Formula & Symmetry & Case & Method & Remark & Result & lab value \\
\hline
W$_{2}$VSe$_{4}$Te$_{2}$ & P3m1 & -2% (0001) biaxial strain & HSE06+D3(BJ) & - & maximum atom-resolved spin moment 1.402 μB & - \\
silicon carbide (SiC) & P3m1 & - & LDA & - & energy difference ΔE with respect to the P63mc phase 1.02 meV/atom & - \\
ordered GeS$_{0.5}$Te$_{0.5}$ & R3m & -0.75% (0001) biaxial strain & MACE-MPA-0 (machine-learned potential) & doubtful: it relaxed to a cell whose proportions differ from the given one's by over 8% & strain energy 0.446 meV/atom; half-trace of the in-plane stress tensor (compression negative) -0.363 GPa & - \\
lead zirconate (PbZrO$_{3}$) & R$\bar{3}$c & shear strain of +4.5% between the [1$\bar{1}$00] and [0001] directions & HSE06 & - & average nearest-neighbour interatomic distance 2.188 angstrom; shortest bond length from O to its first coordination sphere 2.083 angstrom; longest center-to-vertex distance in the O coordination polyhedron 2.125 angstrom & - \\
ordered GeTe$_{0.5}$S$_{1.5}$ & C2 & +1% strain along the [010] axis, no transverse cell relaxation & HSE06 & - & theoretical direct gap E$_{g}$,dir 2.805 eV; median optical transition energy 6.155 eV & - \\
Ti2Au3 & Cmcm & on the lattice of Ti2Pd3 & HSE06 & - & theoretical energy gap 0.00 eV & - \\
C10H8ClP3 & P-1 & - & PBEsol+D3 & - & electron effective mass 2.63 m0 & - \\
La$_{4}$Y$_{3}$AlO$_{12}$ & P$\bar{1}$ & +2.4% (100) biaxial strain, out-of-plane dimension fixed & r²SCAN & - & average nearest-neighbour interatomic distance 2.191 angstrom; shortest bond length from Al to its first coordination sphere 1.968 angstrom; longest center-to-vertex distance in the Al coordination polyhedron 2.085 angstrom & - \\
Ba$_{2}$SnAl & R3m & - & PET-OMat-S (machine-learned potential) & without LO-TO splitting & highest phonon wavenumber at q = 0 (without LO–TO splitting) 260 cm^-1 & - \\
Pb2MgSnSe2S2 & Pm & on the lattice of Pb2CdSnSe2S2 & HSE06 & - & theoretical direct gap E$_{g}$,dir 0.157 eV & - \\
Cd$_{2}$Zn$_{3}$S$_{2}$Te$_{3}$ & R3m & +2% (0001) biaxial strain & PET-OMat-S+D3(BJ) (machine-learned potential) & - & strain energy 6.240 meV/atom; half-trace of the in-plane stress tensor (compression negative) 1.785 GPa & - \\
TiNi3 & P63/mmc & - & PBEsol & - & atomic volume 11.3 Å³/atom & - \\
hafnium nitride (HfN) & P6$_{3}$/mmc & initial structure: P63/mmc & revTPSS & doubtful & mean Fermi velocity ⟨v$_{F}$⟩ 5.144 10⁵ m/s & - \\
Cs$_{2}$PdSe$_{2}$ & Immm & - & PBEsol & - & orientationally averaged effective hole mass (harmonic average) 1.029 m0 & - \\
MnCo$_{2}$Al & Fm$\bar{3}$m & - & r²SCAN & - & magnetization M 1.12 μB/atom & saturation moment per atom = 1.01 μB (bulk) \\
antiperovskite Ba$_{3}$SnO & - & -1.5% (001) biaxial strain & r²SCANh+SOC & - & theoretical energy gap 0.51 eV & - \\